Computed values

At the r2SCAN level, Al3Hf2Ge2 in C2/m, #12 shows an interband ε2 (3 eV) of 27 and an interband ε2 (5 eV) of 12. According to r2SCAN, Nb4AlGeC2 in P-6m2 has an interband ε2 (0.5 eV) of 40, an interband ε2 (0.75 eV) of 52, an interband ε2 (1 eV) of 34, an interband ε2 (1.25 eV) of 24, an interband ε2 (1.5 eV) of 29 and an interband ε2 (2 eV) of 17. According to r2SCAN, NbMo2B4 in Immm has an interband ε2 (0.5 eV) of 73, an interband ε2 (0.75 eV) of 77, an interband ε2 (1 eV) of 58, an interband ε2 (1.25 eV) of 45, an interband ε2 (1.5 eV) of 36 and an interband ε2 (2 eV) of 19. According to r2SCAN, Rh2FeMg in P4/mmm, #123 has an interband ε2 (0.5 eV) of 10, an interband ε2 (0.75 eV) of 12, an interband ε2 (1 eV) of 15, an interband ε2 (1.25 eV) of 25, an interband ε2 (1.5 eV) of 30 and an interband ε2 (2 eV) of 32.